## BaS2 (C2/c)
r2SCAN+rVV10 results
bulk modulus: 40 GPa

## Cs2NiO2 (I4/mmm)
r2SCAN+U+rVV10 results
energy of formation: -1.3 eV/atom

## CGa2Nb4 (100) surface (F-43m)
DFT-r2SCAN results
work function: 3.4 eV

## AlMg3Pt2 (Fd-3m)
DFT-r2SCAN results
shear modulus: 56 GPa
Young's modulus: 143 GPa

## SbTe (P-3m1)
r2SCAN+D4 results
volume: 33 Å³/atom

## As2CaP (P-1)
r2SCAN+rVV10 results
energy of formation: -0.7 eV/atom

## MnAs2O6 (P-31m), (0001) surface
DFT-r2SCAN results
surface energy: 0.9 J/m2

## AlSb3Sr3 (Cmce)
r2SCAN+rVV10 results
shear modulus: 21 GPa
Young's modulus: 54 GPa